First-principles data

Within PET-OMat-S (machine-learned potential), NbNiGe (P4/nmm) is found to have a Voigt–Reuss–Hill shear modulus of 84.09 GPa, a VRH-averaged elastic modulus E of 218.8 GPa, a stiffness matrix element C11 of 261.7 GPa, a stiffness matrix element C12 of 144.5 GPa, a stiffness matrix element C13 of 134.7 GPa and a stiffness matrix element C33 of 298.9 GPa.
Within HSE, Ta2N (P6_3/mmc) (on the lattice of Mo2N) is found to have a lowest optical-branch frequency at the BZ center (negative for an imaginary mode) of 42.02 cm-1.
Within GGA-PBEsol, LaScGa4 (P6/mmm) (remark: without LO-TO splitting) is found to have a highest optical phonon frequency at Γ of 229 cm-1.
ZrTi2Se3H3I3 (Cm) was studied in HSE06+D3, where its maximum zone-centre vibrational frequency of the computational cell equals 1132 cm-1 and its mixing enthalpy with respect to R3m ZrSeHI and R3m TiSeHI equals 11.23 meV atom⁻¹.
Within r2SCANh, Sn6Si3Ge (R3m) (-0.5% uniaxial strain along [11-20]) is found to have a mean atomic volume of 28.7 Å^3/atom.
hexagonal HfB2 (+2.25% biaxial strain in the (10-10) plane, other dimensions held) was studied in HSE (remark: without LO-TO splitting), where its highest optical phonon frequency at Γ equals 817 cm-1.
Within r2SCAN+SOC, Li2SnSTe2 (P3m1) is found to have an electronic DOS in a window of about ±0.2 eV centered on the Fermi energy of 0.420 states/eV per atom.
ZrPd3 (Pm-3m) was studied in revTPSS, where its electronic DOS in a window of about ±0.2 eV centered on the Fermi energy equals 0.436 states/eV per atom and its mean magnitude of the group velocity on the Fermi surface equals 2.509 10⁵ m/s.